First-principles data

the tetragonal Nb4VIr5 (110) surface [P4/mmm] (4.0-Å-thick slab) was studied in HSE12 (remark: doubtful), where its N(E) within ~0.2 eV of E_F equals 0.667 states/eV per atom.

Within HSE06, the orthorhombic SrCuSn2 (001) surface [Cmcm] (4.5-Å-thick slab) is found to have a N(E) within ~0.2 eV of E_F of 0.625 states/eV per atom.

MgScGa [P63/mmc] was studied in r2SCAN, where its N(E) within ~0.2 eV of E_F equals 0.206 states/eV per atom.

the trigonal LaScPt2Ge2 (11-20) surface [P-3m1] (8.7-Å-thick slab) was studied in r2SCAN, where its N(E) within ~0.2 eV of E_F equals 0.480 states/eV per atom.

Within r2SCAN, the tetragonal Ca5Ag (110) surface [P4/mmm] (10.7-Å-thick slab) (remark: doubtful) is found to have a N(E) within ~0.2 eV of E_F of 1.099 states/eV per atom.

Within r2SCAN, tetragonal Hf2PtSi2 [P4/mbm] is found to have a N(E) within ~0.2 eV of E_F of 0.384 states/eV per atom.

A (101) film of Sc5Pd4Al (about 10 Å thick ({510} on the underlying cubic axes)) was studied in LDA, where its N(E) within ~0.2 eV of E_F equals 0.814 states/eV per atom.

the trigonal Sc2Pt3Sn (10-10) surface [P-3m1] (4.0-Å-thick slab) was studied in r²SCAN+SOC (remark: doubtful), where its N(E) within ~0.2 eV of E_F equals 0.587 states/eV per atom.

Within WC, the orthorhombic Y2NiP (110) surface [Amm2] (8.3-Å-thick slab) is found to have a N(E) within ~0.2 eV of E_F of 0.651 states/eV per atom.

Within HSE06, the orthorhombic Y2Co2Ga (100) surface [Cmmm] (3.7-Å-thick slab) is found to have a N(E) within ~0.2 eV of E_F of 0.514 states/eV per atom, a near-E_F spin polarization of 11.93 % and a maximum spin magnetic moment on a single atom of 1.573 μ_B.

Within LDA, the tetragonal NbCu2 (100) surface [I4/mmm] (6.8-Å-thick slab) is found to have a N(E) within ~0.2 eV of E_F of 0.816 states/eV per atom.

The (110) surface of Sc2ZnGa [Fm-3m] (7.0 Å film) was studied in r2SCAN, where its N(E) within ~0.2 eV of E_F equals 0.817 states/eV per atom.

the tetragonal WRu2Si (110) surface [P4/mmm] (6.0-Å-thick slab) was studied in HSEsol+SOC, where its N(E) within ~0.2 eV of E_F equals 0.473 states/eV per atom.

Within HSE03, the tetragonal Ni2Si (100) surface [P4/nmm] (15.3-Å-thick slab) is found to have a N(E) within ~0.2 eV of E_F of 0.191 states/eV per atom.

Within LDA, monoclinic Hf2NiGe2 [C2/m] is found to have a N(E) within ~0.2 eV of E_F of 0.508 states/eV per atom.

the tetragonal Y2NiIn (110) surface [P4/mmm] (9.6-Å-thick slab) was studied in MGGAC (remark: doubtful), where its N(E) within ~0.2 eV of E_F equals 0.544 states/eV per atom.